Formula & Space group & Functional & Specific surface energy [J m⁻²] \\
\hline
monoclinic In$_8$Ga$_{16}$AsN$_{23}$(010) surface & Pm & DFT-r2SCAN & 1.31 \\
rhombohedral Mg$_6$Zn$_7$SnTe$_7$Se$_7$(21-31) surface & R3 & DFT-r2SCAN & 0.44 \\
monoclinic SrCa$_2$Ni$_3$Ir$_3$(001) surface & C2 & DFT-r2SCAN & 0.88 \\
tetragonal Zr$_2$VSi$_2$(221) surface & P4/mbm & DFT-r2SCAN & 2.11 \\
rhombohedral Be$_5$Se$_3$F$_{10}$(0001) surface & R-3 & DFT-r2SCAN & 0.39 \\
rhombohedral Zr$_3$O$_2$(0001) surface & R-3c & DFT-r2SCAN & 1.76 \\
cubic tetranickel nitride(100) surface & - & RPBE & 1.28 \\
triclinic V$_5$Se$_8$(001) surface & P-1 & DFT-PBEsol & 0.55 \\